First-principles data

formula, system, theory, remark, quadrupole coupling C_Q of ¹⁷O [MHz]
a-InGaZnO4 model prepared by cooling at 270 K/ps, "O atom (bonded to 1 Ga and 2 Zn; 2.89 Å from the defect) at an O vacancy (charge 0; the missing O was bonded to 1 Ga and 2 Zn; nearest metals Ga at 1.5 Å, Zn at 1.7 Å, Zn at 1.9 Å, Ga at 2.7 Å and Ga at 2.7 Å)", LAK on r²SCAN geometries, such values missed their lab check; a learned potential made the glass; includes a lasting rearrangement of the glass, 5.43